First-principles data

Task: estimate the HSE06 on r2SCAN geometries result for O-substituted 3C-SiC (F-43m) at a doping level of 1.5×10²¹ atoms/cm³ (3.12% of Si lattice positions) (periodic array of neutral dopants, at the undoped r2SCAN lattice, site symmetry mm2, no spin-orbit coupling) (remark: not checked against measurements).
Answer: O-projected weight of the conduction-band edge 1.3 % and difference in conduction band edge energy between spin channels (minority minus majority) -0.016 eV